Task: estimate the r²SCAN+rVV10 result for Hf$_4$Ba$_5$S$_{13}$ (I4/mmm, tetragonal).
Answer: B$_0$ 75 GPa

Task: estimate the r²SCAN+rVV10 result for GaCuBrCl$_3$ (P1, triclinic).
Answer: copper 3d occupation number per atom 9.8, Cu 3d-band center vs. VBM (occupied states) -0.42 eV, gallium 4s occupation number per atom 0.9, Ga 4s-band center vs. VBM (occupied states) -9.41 eV, gallium 4p occupation number per atom 1.5 and bromine 4p occupation number per atom 5.3